{"compound": "amorphous Si3N4 with 4.3 NH2 and 4.3 NH per nm²", "system": "etch step (*N)3SiF + HF(g) + H2O(g) → (*N)2SiF2 + *NH + H2O(g) (HF breaking the Si-N back bond, with H2O as the proton's relay), at a site where one Si atom starts bonded to F at 1.59, N at 1.73, N at 1.76, N at 1.78 Å, 1.16 nm² cell", "method": "HSE06-D3(BJ)//r2SCAN+rVV10", "remark": "not checked against measurements; one patch of a glass that a learned potential made; one site of one small amorphous model; the surface is metastable, as it has a lower form", "total co-adsorption energy of the two molecules in the initial state, negative for binding [eV]": -1.47, "reaction energy from the separated reactants to the separated products, at the best site found [eV]": -1.93}
{"compound": "OH-functionalized amorphous SiO2 at 4.1 OH/nm²", "system": "etch step (*O)Si(OH)3 + H2O(g) + H2O(g) → *OH + H2O(g) + Si(OH)4(g) (H2O breaking the last Si-O back bond, with a second H2O as the proton's relay; once the site has reacted with 2 H2O), at the silicon atom originally bound to oxygen at 1.61, 1.61, 1.63 and 1.65 Å, with the 1.63 Å bond being cleaved, 1.45 nm² slab model", "method": "HSE06-D3(BJ)//r2SCAN+rVV10 with a ωB97M-V cluster correction", "remark": "not checked against measurements; one patch of a glass that a learned potential made; one site of one small amorphous model; the surface is metastable, as it has a lower form", "energy change on co-adsorbing the two unreacted molecules (negative means bound) [eV]": -1.33, "overall reaction energy (isolated reactants to isolated products) [eV]": 0.73, "reaction energy from separated reactants to adsorbed products [eV]": -0.76, "ΔE for desorbing both volatile reaction products [eV]": 1.49}